Computed values

| Formula | Space group | Case | Method | Result |
|---|---|---|---|---|
| Sr2MgAu3Al4 | P-4m2 | neutral Au vacancy (4-fold site), 30-atom cell | r²SCAN | electronic DOS in a window of about ±0.4 eV centered on the Fermi energy 0.475 states/eV per atom |
| trigonal ZrRh<sub>3</sub>Zn<sub>2</sub> | P-3m1 | substitutional niobium on the zirconium site, on 1 of 6 sublattice sites | HSE06 | electronic DOS in a window of about ±0.4 eV centered on the Fermi energy 0.276 states/eV per atom |
| orthorhombic Ni<sub>3</sub>AgCu<sub>4</sub> | Pmm2 | neutral nickel antisite on the silver site, 32 atoms per supercell | PBEsol | electronic DOS in a window of about ±0.4 eV centered on the Fermi energy 1.115 states/eV per atom; spin polarization near the Fermi level -12.25 %; total spin moment m<sub>s</sub> of the cell 1.611 μ_B; maximum atom-resolved spin moment 0.175 μ_B |
| Ti<sub>4</sub>GaC<sub>3</sub> MAX phase | - | substitutional niobium on the titanium site (3-fold site), 12.5% Nb doping | mBEEF | electronic DOS in a window of about ±0.4 eV centered on the Fermi energy 0.278 states/eV per atom |